First-principles data

[r2SCAN] Y8O (P-3m1), no spin: theoretical band gap = 0.00 eV
[band alignment (HSE06, as a correction to r²SCAN)] orthorhombic MnCaO3(100): barrier for electrons from InP by HSE06 = -0.84 eV, barrier for holes from InP by HSE06 = 2.07 eV, limiting barrier from InP by HSE06 at the most stable face = -0.84 eV
[the study of a defect (r²SCAN, against HSE06's band edges, with one trapped carrier's self-interaction removed)] ordered In0.5Al0.5P (P-4m2, #115), substitutional Ag on the In site: defect's formation energy in mid-gap, under the growth that favours it = 1.51 eV
[r²SCAN+rVV10] intermetallic SrIr (R-3m, #166): volume = 32.9 Å³ per atom
[HSE06] ErZnAsO (P4/nmm) (remark: 4f levels left out): theoretical least direct gap = 1.75 eV
[r2SCAN] Ir2ZnB2 (I4/mmm): elongation of the equilibrium shape = 1, flatness of the equilibrium shape = 1.071, share of the equilibrium shape on its main form of face = 95 %, mean surface energy of the equilibrium shape = 1.75 J/m², formation energy of a 5 nm particle = -0.184 eV per atom, sphericity of the equilibrium shape = 0.86
[r2SCAN] intermetallic Mg3ZrZn4 (P4/mmm, #123): energy of the cheapest swap of two unlike atoms = 0.38 eV
[r2SCAN] intermetallic La2Rh2Au (P4/mbm, #127): bulk modulus = 95 GPa